Simulation summary

Compound, Symmetry, Case, Method, Remark, Result
the reaction Mo(HBr)(NH)Br2* → Mo(NH)Br2* + HBr* on Mo/N-terminated β-Mo2N(001), -, -, optB88-vdW//rev-vdW-DF2, the same calculation in rev-vdW-DF2 missed its lab check; the saddle has no imaginary mode on a rigid slab, forward activation barrier from the adsorbed reactant 0.20 eV
InGaZnO4 quenched into the amorphous state at 3 K ps⁻¹, -, "In atom (bonded to 6 O; 3.79 Å from the defect) at an O vacancy (charge 0; the missing O was bonded to 2 Ga and 1 Zn; nearest metals Zn at 1.4 Å, Ga at 1.6 Å, Ga at 2.6 Å, Ga at 3.2 Å and Zn at 3.5 Å)", HSE06 on r2SCAN geometries, "such values missed their lab check, which had only other elements; a learned potential made the glass", ¹¹⁵In NMR quadrupolar coupling parameter C_Q 176 MHz
t-phase Hf0.5Zr0.5O2 (space group P42/nmc) with 6.25 cation% Ge, -, "clamped to the polar phase's (111) plane at -2% biaxial strain, in its own lowest orientation, one quasi-random Hf15Zr15Ge2O64 cell", LDA, "the same calculation in r2SCAN+rVV10 missed its lab check; the tetragonal cell is distorted, and is tetragonal only on average", "⟨ε^S⟩, static relative permittivity 31.4; static κ normal to the film at fixed strain, fourfold axis about 55° off the film normal 34.3; smallest principal value of εr^S (static) 19.6; middle eigenvalue of the static dielectric tensor at fixed strain 33.7; largest principal static dielectric constant at fixed strain 40.9"
"N2 adsorbate on NbSi2(10-12), Si-terminated", -, -, detailed balance with unit sticking on rev-vdW-DF2, this method missed its lab check on binding energies, log10 k_des (s⁻¹) at 200 °C 11.2; log10 k_des (s⁻¹) at 300 °C 11.8; log10 k_des (s⁻¹) at 400 °C 12.3
gas-phase ion-pair formation e⁻ + BCl2(dmp) → BCl(dmp)⁺ + Cl⁻ + e⁻, -, dmp: 3-dimethylaminopropyl, B2GP-PLYP-D3(BJ)//ωB97X-D3(BJ), not checked against measurements, thermochemical threshold at 0 K 6.04 eV
hexagonal indium(III) nitride, P63mc, "Ti on In's site at the inversion domain boundary of the type IDB* on (10-10), charge +1", r2SCAN, not checked against measurements, "E_seg at the site nearest the fault plane, negative for binding -0.048 eV; ΔE_seg (most favorable site near the fault, negative = segregation favored) -0.171 eV"
amorphous SiO2 with 4.1 OH per nm², -, "MoCl5 adsorbed on a full inhibitor layer of trimethoxy(phenyl)silane (bound by SiPh(OMe)3 + H* → SiC8H11O2* + CH4O; 2.1 per nm²), less one molecule per cell,, 1.45 nm² cell, gas at 10 Pa", transition-state theory on HSE06-D3(BJ)//r2SCAN+rVV10, not checked against measurements; one patch of a glass that a learned potential made; the reference layer relaxed to a lower form; the slab has a lower form; with estimated vibrations, "log10 of the equilibrium fractional coverage by the intact molecule at 400 °C, ignoring reactions -3.6"
reactant complex for WF6 + Si(NH2)(OSiH3)3 → W(NHSi(OSiH3)3)F5 + HF in the gas phase, -, singlet; second reactant: a molecular model of an amino group on oxide; surface modeled: silicon oxynitride, PBE0-D3(BJ)//ωB97X-D3(BJ), not checked against measurements, ΔH_298 with respect to the isolated reactants -31.7 kJ mol⁻¹
amorphous phase of In-Ga-Zn-O with 4:1:1 cation stoichiometry, -, "In atom (bonded to 6 O; 3.82 Å from the defect) at interstitial H (charge -1; as H on metal; nearest metals In at 1.8 Å, In at 2.1 Å, Zn at 2.2 Å, Zn at 2.8 Å and Ga at 3.0 Å)", LAK on r2SCAN geometries, "such values missed their lab check, which had only other elements; a learned potential made the glass; the structure isn't a minimum in HSE06; usually not the lowest form at this charge", ¹¹⁵In NMR quadrupolar coupling parameter C_Q -235 MHz
N on O's site in amorphous In-Ga oxide (In:Ga = 2:1), -, "at an O site originally bonded to Ga at 1.90 Å, In at 2.03 Å, In at 2.18 Å, Fermi level at the conduction band minimum, against ½N2 and ½O2", DD-PBE0, "a learned potential made the glass; not checked against measurements, and a related check on crystals missed; one site in one model", formation energy at charge +1 5.23 eV; formation energy at charge -1 4.37 eV
reaction Rh(CH2CHCCH2)(Cp)* → Rh(Cp)* + CH2CHCCH2* on Rh(211), -, -, rev-vdW-DF2, this method puts whole depositions too far uphill, reaction energy at infinite separation of the adsorbed species -0.17 eV
a-Al2O3/a-InGa3Zn2O8 stack, -, In atom (bonded to 6 O at 2.13 to 2.30 Å; 1.2 Å into the amorphous InGa3Zn2O8 from the interface) in a stack, r2SCAN ΔSCF on HSE06 geometries, atoms' shifts narrowly missed their lab check; one small model of the interface, indium 3d binding energy minus its average over the interior of the amorphous InGa3Zn2O8 layer -0.13 eV